Simulation summary

Formula  Space group  System  Functional  Result
Sn2CaTe3  P-3m1, #164  -  HSE06 hybrid DFT  calculated minimum direct band gap 0.949 eV; reciprocal of the direction-averaged inverse hole effective mass 0.148 mₑ
CuScSSe (001) surface  C2/m, #12  slab thickness = 11.7 Å  HSEsol  calculated minimum direct band gap 1.979 eV
CaYSe2F  P4/nmm  -  HSE06 hybrid DFT  calculated minimum direct band gap 0.679 eV
ordered Si0.5Sn0.5  P6_3mc, #186  -  HSE06 hybrid DFT  calculated minimum direct band gap 0.748 eV
LuTlPo2  R-3m  (11-20) surface, 13.2 Å film  DFT (PBEsol)  calculated minimum direct band gap 0.874 eV
ZnSrBaP2 (100) surface  Cmc2_1, #36  slab thickness = 8.5 Å  HSE06 hybrid DFT  calculated minimum direct band gap 1.266 eV
LiAs  P21/c  -  HSE06 hybrid DFT  calculated minimum direct band gap 1.159 eV
sodium zinc arsenate  I-4, #82  -  HSE06 hybrid DFT  calculated minimum direct band gap 5.128 eV